Compound  Symmetry  System  Theory  Result
HgYAuGa  F-43m  constrained to the MgYAuGa lattice  r2SCAN meta-GGA  mean distance to the nearest neighbour 2.979 Å; mean distance from the Hg site to its 8 nearest neighbours 2.979 Å
Ir3Cu  R-3m  constrained to the Ir3Pt lattice  DFT (PBEsol)  mean distance to the nearest neighbour 2.718 Å; mean distance from the Cu site to its 12 nearest neighbours 2.721 Å